Calculated properties

aqueous [CrCl(H2O)5]²⁺, octahedral, quartet | ωB97M-V/SMD//B3LYP-D4 with no outer waters | Wiberg bond order from Cr to Cl: 0.66 | lowest Wiberg bond order from Cr to water: 0.29 | highest Wiberg bond order from Cr to water: 0.35